Computed values

DFT-r2SCAN run on tetragonal Ti3Ta2NbRu6 (I4mm, No. 107), neutral vacant titanium site (site 3 of 3), 24-atom cell finished: average outward breathing displacement of the defect's nearest neighbours = -0.008 angstrom, maximum change in position of a host atom = 0.076 angstrom
PET-MAD-S 1.6 (machine-learned potential) run on monoclinic Ti3Si2Ge4 (C2, No. 5) finished: bulk modulus = 114 GPa
rev-vdW-DF2 run on LaAlSi2 (P-3m1), (11-20) surface, 8.3 Å film finished: work function = 3.63 eV
DFT-PBEsol run on tetragonal LaNiGe3(100) (I4mm, No. 107), 4.4 Å film finished: surface energy γ = 1.04 J m⁻²